Zn₆AuPd₂ [P6̄2m, #189], (101̄0) facet, d_slab = 12.7 Å | TM (remark: doubtful: it includes the strain energy of another functional's geometry) | surface formation energy: 1.58 J m-2
Y₂CaTe₃ [P3̄m1, #164], (112̄0) facet, d_slab = 4.4 Å | r2SCAN | surface formation energy: 0.66 J m-2
Pt₅W [Cmmm, #65], (010) facet, d_slab = 17.6 Å | PET-MAD-S 1.6 (machine-learned potential) | surface formation energy: 1.66 J m-2
AuCu5 [Cmmm], (100) surface, 3.7 Å film | PET-OMat-S (machine-learned potential) | surface formation energy: 1.45 J m-2
Zr₅Te₄ [I4/m, #87], (001) facet, d_slab = 7.6 Å | HSE06 (remark: doubtful: it includes the strain energy of another functional's geometry) | surface formation energy: 1.22 J m-2
LaBaTe₂ [R3̄m, #166], (112̄0) facet, d_slab = 9.3 Å | rMS-RPBEl (remark: doubtful: it includes the strain energy of another functional's geometry) | surface formation energy: 0.50 J m-2
Mo₆V [R3̄m, #166], (101̄1) facet, d_slab = 7.5 Å | LDA (remark: doubtful: it includes the strain energy of another functional's geometry) | surface formation energy: 3.74 J m-2
AlCo₂Si [P4/mmm, #123], (110) facet, d_slab = 3.8 Å | r²SCAN+SOC (remark: doubtful: it includes the strain energy of another functional's geometry) | surface formation energy: 1.94 J m-2